m-HfO2 (011) slab in vacuum (P21/c, 6 cation layers), uncovered surfaces
functional: one-shot HSE06 on r2SCAN+rVV10 orbitals and geometries
remark: not checked against measurements
surface energy (mean of both faces): 1.61 J/m²
energy relative to the bulk monoclinic (P21/c) phase: 623.9 meV per cation

free-standing (010) slab of polar orthorhombic (Pca21) ZrO2 with 6 cation layers, polar c axis, 1 O replaced with Cl (2 Cl per O) on each face of a 27 Å² surface cell
functional: r2SCAN on r2SCAN+rVV10 geometries
remark: not checked against measurements
surface energy (mean of both faces, relative to the crystal and free HCl and H2O at 0 K): 0.98 J/m²
energy relative to the bulk monoclinic (P21/c) phase and free HCl and H2O at 0 K: 324.0 meV per cation
energy of the crystal that it was cut from relative to the bulk monoclinic (P21/c) phase: 50.0 meV per cation
energy change from the bare film (per O replaced by 2 Cl, taking up HCl and giving off H2O, negative if favorable): -1.472 eV
magnitude of the difference between its faces' vacuum levels: 0.00 eV

free-standing (111) slab of polar orthorhombic (Pca21) Hf0.5Zr0.5O2 with 5 cation layers, 1 × (H⁺ attached to the negative side, F⁻ to the positive side) per 45 Å² cell, Hf and Zr occupying alternate planes, polar along c
functional: r2SCAN+rVV10
remark: not checked against measurements
surface energy (mean of both faces, relative to the crystal and free HF at 0 K): 1.14 J/m²
energy relative to the bulk monoclinic (P21/c) phase and free HF at 0 K: 361.9 meV per cation
energy of the crystal that it was cut from relative to the bulk monoclinic (P21/c) phase: 38.7 meV per cation
energy change from the bare film (per pair of charges put on the faces, taking up HF, negative if favorable): -2.954 eV